When cubic silver bromide (100)/hexagonal molybdenum diselenide (0001) is calculated with r2SCAN+rVV10, the work of interfacial separation is 0.394 J m⁻², the shortest interatomic distance across the interface is 3.31 Å and the interfacial dipole energy is 0.275 eV.
We ran r2SCAN+rVV10 on hexagonal tungsten diselenide (0001)/rhombohedral Sb₂Te₂Se(0001) and found that its work of interfacial separation is 0.288 J m⁻², its shortest interatomic distance across the interface is 3.66 Å and its interfacial dipole energy is -0.0107 eV.
We ran r2SCAN+rVV10 on α-Al(100)/defect chalcopyrite zinc aluminum selenide (100) (remark: this method failed a lab check: work of separation) and found that its work of interfacial separation is 0.537 J m⁻².
We ran a dielectric-dependent hybrid with spin–orbit coupling on the β-AlGaO₃/β-Ga₀.₇₅Al₁.₂₅O₃ heterojunction on a (010) β-AlGaO₃ substrate and found that its electron barrier from β-AlGaO3 into β-Ga0.75Al1.25O3 is 0.203 eV, its calculated band gap Eg of β-AlGaO₃ is 6.41 eV and its calculated band gap Eg of β-Ga0.75Al1.25O3 is 6.67 eV.
We ran r2SCAN+rVV10 on orthorhombic diniobium carbide (100)/hexagonal sodium arsenide (101̄0) and found that its shortest interatomic distance across the interface is 2.38 Å and its interfacial dipole energy is 2.26 eV.
When α-Al(110)/hexagonal zirconium diboride (101̄1), lattice match 2 is calculated with r2SCAN+rVV10, the work of interfacial separation is 2.62 J m⁻², the shortest interatomic distance across the interface is 2.17 Å and the contact potential Vc is -0.163 eV.
We ran r2SCAN+rVV10 on the iridium(111)/sodium oxide (111) interface and found that its interfacial separation is 2.92 Å.
When orthorhombic zinc chloride (110)/cubic silicon(111), lattice match 4 is calculated with r2SCAN+rVV10, the shortest interatomic distance across the interface is 2.11 Å.
When tetragonal Bi₂OS₂(001)/tetragonal strontium orthotitanate (001) is calculated with r2SCAN+rVV10, the work of interfacial separation is 0.852 J m⁻², the shortest interatomic distance across the interface is 2.99 Å and the interfacial dipole energy is 1.91 eV.
When hexagonal Ta₂GaC(0001)/hexagonal vanadium aluminum carbide (0001) is calculated with r2SCAN+rVV10, the work of interfacial separation is 5.79 J m⁻², the shortest interatomic distance across the interface is 2.56 Å and the contact potential Vc is 0.293 eV.
We ran r2SCAN+rVV10 with HSE06 band edges on Mo(110) on LaAlO3(10−10) (rhombohedral perovskite structure) and found that its electron barrier height is 1.58 eV.
We ran r2SCAN+rVV10 on body-centered cubic niobium(110)/hexagonal CaAgAs(101̄0) and found that its shortest interatomic distance across the interface is 2.64 Å and its interfacial dipole energy is 1.14 eV.
When orthorhombic lanthanum rhodate (001) deposited on tetragonal AlInP₂(112) [zincblende (110)], lattice match 2 is calculated with r2SCAN+rVV10 with HSE06 band edges, the hole barrier from LaRhO₃ into AlInP₂ is -0.588 eV and the electron barrier from AlInP₂ into LaRhO₃ is -0.629 eV.
We ran r2SCAN+rVV10 on Fm-3m K2S(110) on I-4 Cu2ZnSnS4(100) and found that its work of interfacial separation is 0.597 J m⁻², its shortest interatomic distance across the interface is 2.12 Å and its interfacial dipole energy is -1.30 eV.
When A15 Nb₃Au(111)/zircon terbium vanadate (100) is calculated with r2SCAN+rVV10, the shortest interatomic distance across the interface is 2.02 Å and the interfacial dipole energy is -0.714 eV.
We ran r2SCAN+rVV10 on cubic MgAu(111)/high-temperature hexagonal barium aluminate (0001) and found that its shortest interatomic distance across the interface is 2.03 Å and its interfacial dipole energy is 1.45 eV.